[DFT (LDA)] tetragonal Hg1 In4 Pd1 in P4/mmm, No. 123: V/N = 22.8 Å3/atom
[DFT-r2SCAN] tetragonal Au1 Bi1 In2 Se2 in I-4m2, No. 119: V/N = 31.1 Å3/atom
[SevenNet-0 (machine-learned potential)] tetragonal As2 Ce1 Co1 Ni1 in P4/nmm, No. 129, -3.6% [110] uniaxial strain: V/N = 16.3 Å3/atom
[DFT-PBEsol] Cu2SO3 in P21/c, +0.8% biaxial strain in the (010) plane: V/N = 11.3 Å3/atom